Calculated properties

Task: estimate the DD-r2SCAN + one-dimensional multiphonon theory with HSE06 coupling result for a C interstitial (C_i) in monoclinic HfO2 (P21/c) (net spin 0 μB at charge +4 and 1 μB at charge +3, in a metastable form at charge +4) (remark: one charge is never the lowest (negative U); the host also self-traps holes; the repulsion is overstated; such values missed their lab check badly, and real capture can be far faster).
Answer: direct multiphonon capture cross-section at 300 K (hole capture at charge +3) 4.7e-22 cm²

Task: estimate the r2SCAN + one-dimensional multiphonon theory with HSE06 coupling result for Ir incorporated on the Ga sublattice (IrGa) in wurtzite GaN (P63mc) (net spin 0 μB at charge +2 and 1 μB at charge +1) (remark: from an extrapolated curve; other routes probably dominate; such values missed their lab check badly, and real capture can be far faster).
Answer: direct multiphonon capture cross-section at 300 K (electron capture at charge +2) 3.7e-18 cm²

Q: What does r2SCAN + one-dimensional multiphonon theory with HSE06 coupling give for As incorporated on the Si sublattice (AsSi) in β-Si3N4 (net spin 0 μB at charge +1 and 1 μB at charge 0) (remark: one charge is never the lowest (negative U); such values missed their lab check badly, and real capture can be far faster)?
A: The direct multiphonon capture cross-section at 300 K (hole capture at charge 0) is 2e-18 cm².

Task: estimate the DD-r2SCAN + one-dimensional multiphonon theory with HSE06 coupling result for Fe incorporated on the Ga sublattice (FeGa) in ZnGaInO4 (P2/m) (with its cations ordered, net spin 4 μB at charge +1 and 5 μB at charge 0) (remark: other routes probably dominate; such values missed their lab check badly, and real capture can be far faster).
Answer: direct multiphonon capture cross-section at 300 K (hole capture at charge 0) 1e-16 cm²